Computed values

Ir (fcc) sigma-3 (112)[1-10] symmetric tilt grain boundary containing Cl, most stable site, one solute atom per 0.72 nm²
functional: r2SCAN
closest Cl-Ir separation at the solute atom: 2.32 Å
q_Bader of the Cl solute: -0.31 e
Voronoi atomic volume of segregated Cl: 16.2 Å³